At the rMS-RPBEl level, tetragonal MgZr3Ti2 in P4/mmm, tetragonal (remark: doubtful: it includes the strain energy of another functional's geometry) shows a formation energy of 0.02 eV/atom.
At the PBEsol level, orthorhombic Pd4Ge in Cmmm, orthorhombic shows a formation energy of -0.33 eV/atom.
According to PBEsol, hexagonal Nb2CuZn3 in P63/mmc, hexagonal has a formation energy of -0.13 eV/atom.
According to PET-OMat-S (machine-learned potential), Sc2FeIn in P4/mmm has a formation energy of -0.31 eV/atom.
At the r²SCAN level, orthorhombic Zr3Ni4BiAsSb2 in I222, orthorhombic shows a formation energy of -0.67 eV/atom.
According to HSE06, Zr5NiZn4 in P4/mmm (remark: doubtful: it includes the strain energy of another functional's geometry) has a formation energy of -0.27 eV/atom.
According to optB86b-vdW, tetragonal PtNi12Sb3 in P4/mmm, tetragonal (remark: doubtful: it includes the strain energy of another functional's geometry) has a formation energy of -0.12 eV/atom.
According to optB86b-vdW, Ba2AuP in Fm-3m (remark: doubtful: it includes the strain energy of another functional's geometry) has a formation energy of -0.99 eV/atom.
According to r²SCAN, triclinic SrAs2Se4 in P1, triclinic has a formation energy of -0.72 eV/atom.
At the mBEEF level, orthorhombic Tl2PdClBr3 in Amm2, orthorhombic (remark: doubtful: it includes the strain energy of another functional's geometry) shows a formation energy of -0.89 eV/atom.
According to SevenNet-l3i5 (machine-learned potential), monoclinic LuSeO3F in P21/m, monoclinic has a formation energy of -2.45 eV/atom.
At the r2SCAN+D4 level, orthorhombic In3P2Sb in Pmm2, orthorhombic (remark: doubtful: it includes the strain energy of another functional's geometry) shows a formation energy of -0.27 eV/atom.
At the PBEsol level, tetragonal TiNbRu2 in P4/mmm, tetragonal shows a formation energy of -0.47 eV/atom.
At the PET-OMat-S (machine-learned potential) level, monoclinic Ir2PtGe4 in C2/m, monoclinic shows a formation energy of -0.31 eV/atom.
According to vdW-DF3-opt1, ZnCd7S2Se4Te2 in Imm2 (remark: doubtful: it includes the strain energy of another functional's geometry) has a formation energy of -0.51 eV/atom.
At the r2SCAN+SOC level, cubic CaLaAuZn in F-43m, cubic shows a formation energy of -0.60 eV/atom.